reactant complex of the gas-phase protolysis Ir(acac)(cod) + HCOOH → Ir(HCOO)(cod) + Hacac, singlet; Hacac: acetylacetone (enol), acac: acetylacetonate, cod: 1,5-cyclooctadiene by r2SCAN-D4//ωB97X-D3(BJ) (remark: not checked against measurements) → enthalpy at 298 K relative to the separated reactants -37.4 kJ/mol
reactant complex (RC) of the protolysis TaBr2F3(g) + HF(g) → TaBrF4(g) + HBr(g), 2S+1 = 1 by ωB97M-V//ωB97X-D3(BJ) (remark: not checked against measurements) → enthalpy at 298 K relative to the separated reactants -36.5 kJ/mol
reactant complex of the gas-phase protolysis Ru(Me-amd)2(CO)2 + CH3OH → Ru(Me-amd)(CH3O)(CO)2 + HMe-amd, singlet; HMe-amd: N,N'-dimethylacetamidine, Me-amd: N,N'-dimethylacetamidinate by ωB97M-V//ωB97X-D3(BJ) (remark: not checked against measurements) → enthalpy at 298 K relative to the separated reactants -27.6 kJ/mol
reactant complex of the gas-phase ligand exchange RhCl3 + Al(N(CH3)2)3 → Rh(N(CH3)2)Cl2 + Al(N(CH3)2)2Cl, 2S+1 = 1 by PW6B95-D3(BJ)//ωB97X-D3(BJ) (remark: not checked against measurements; a ground state's spin is unsure) → enthalpy at 298 K relative to the separated reactants -145.2 kJ/mol
reactant complex of the gas-phase ligand exchange Sc(Me-amd)Cp2 + AlCl3 → Sc(Me-amd)CpCl + AlCpCl2, singlet; Me-amd: N,N'-dimethylacetamidinate by PBE0-D3(BJ)//ωB97X-D3(BJ) (remark: not checked against measurements) → enthalpy at 298 K relative to the separated reactants -179.1 kJ/mol
product complex for the gas-phase protonolysis reaction Ni(CH2CHCH2)2 + PH3 → Ni(CH2CHCH2)(PH2) + CH3CHCH2, 2S+1 = 1 by r2SCAN-D4//ωB97X-D3(BJ) (remark: not checked against measurements) → enthalpy at 298 K relative to the separated reactants -58.3 kJ/mol
product complex of the gas-phase ligand exchange Hf(N(CH3)2)4 + AlH(CH3)2 → HfH(N(CH3)2)3 + Al(N(CH3)2)(CH3)2, 2S+1 = 1 by PW6B95-D3(BJ)//ωB97X-D3(BJ) (remark: not checked against measurements) → enthalpy at 298 K relative to the separated reactants -163.0 kJ/mol
reactant complex (RC) of the protolysis Ta(CH3O)Cl4(g) + CH3OH(g) → Ta(CH3O)2Cl3(g) + HCl(g), 2S+1 = 1 by r2SCAN-D4//ωB97X-D3(BJ) (remark: not checked against measurements) → enthalpy at 298 K relative to the separated reactants -89.1 kJ/mol
the product complex of the gas-phase abstraction TaH3Cp2 + F → TaH2Cp2 + HF, doublet by PW6B95-D3(BJ)//ωB97X-D3(BJ) (remark: not checked against measurements; strong spin-orbit coupling is left out) → enthalpy at 298 K relative to the separated reactants -333.3 kJ/mol
intermediate of the gas-phase ligand exchange NiCp(NO) + AlCl3 → NiCl(NO) + AlCpCl2, singlet state, old and new bonds both present by ωB97M-V//ωB97X-D3(BJ) (remark: not checked against measurements; spin-contaminated) → enthalpy at 298 K relative to the separated reactants -42.6 kJ/mol
intermediate of the gas-phase reaction Si(OCH3)3(CH2CH2CH3) + Si(OH)(OSiH3)3 → Si(OH)(OCH3)2(CH2CH2CH3) + Si(OCH3)(OSiH3)3, singlet, with both the old and the new bonds; second reactant: a molecular model of a lone silanol; surface modeled: silica by ωB97M-V//ωB97X-D3(BJ) (remark: not checked against measurements) → enthalpy at 298 K relative to the separated reactants 34.5 kJ/mol
pre-abstraction complex for Al(C2H5)3 + NH2 → Al(C2H4)(C2H5)2 + NH3 (gas phase), in the doublet electronic state by ωB97M-V//ωB97X-D3(BJ) (remark: not checked against measurements) → enthalpy at 298 K relative to the separated reactants -165.6 kJ/mol